Calculated properties

Nb₆WAl (Pm3̄), Ga at the Al position, 1 in 4 by r²SCAN+SOC => density of electronic states g(E) within roughly 0.4 eV on either side of the Fermi level 0.796 states/eV per atom
Al2BP2As (I-4m2), (100) surface, 3.6 Å film by mBEEF => EA 3.50 eV
Mg₃Zn₄Se₇ (R3m) by SOGGA => theoretical maximum bandgap in the neighbourhood of the Fermi energy 1.482 eV, theoretical electronic gap between occupied and empty levels 1.482 eV
niobium oxide arsenate (P4/n), (100) slab, 9.9 Å film by r2SCAN => γ_surf 1.22 J m⁻²
Ca₂LaRh (Cmcm) by PET-OMAD-S (machine-learned potential) => G_H 17.06 GPa, polycrystalline Young's modulus (Hill) 42.93 GPa, isotropic Poisson ratio (VRH) 0.258, v_L (polycrystal) 3.450 km s⁻¹, shear sound speed (polycrystalline) 1.969 km s⁻¹, Debye temperature from elastic constants 208.8 K
ScPdIn₂ (C2/m), (110) slab, 11.2 Å film by vdW-DF2 => E_vac − E_F 4.22 eV
Ta₈Zn (I4/mmm), (110) slab, 13.6 Å film by PBEsol => γ_surf 2.76 J m⁻²
ordered GaP₀.₂Sb₀.₈ (Imm2), (100) slab, 8.5 Å film by HLE17 => EA 4.68 eV